First-principles data

According to ωB97M-V//r2SCAN+rVV10, butanethiol adsorbed on (101)-oriented α-cristobalite SiO₂ capped with 4.9 OCH₃ per nm² of surface (cell footprint 1.63 nm²) (remark: not checked against measurements) has a molecular adsorption energy (negative if bound) of -0.55 eV.
At the r2SCAN+rVV10 level, tricarbonyl(cycloheptatriene)molybdenum adsorbed on a full inhibitor layer of 3-hexyne (bound by hexyne → C6H9* + ½ H2; 3.4 per nm²), less one molecule per cell, on bare W(110) (1.48 nm² cell) (remark: not checked against measurements; it binds more strongly between the inhibitors) shows a molecular adsorption energy (negative if bound) of -0.77 eV.